{"compound": "Ag3CuGe2S6", "space_group": "P1", "method": "HSE06 hybrid DFT", "Cu2GeS3–Ag2GeS3 mixing energy (Cc endmembers as reference) [meV/atom]": 6.458}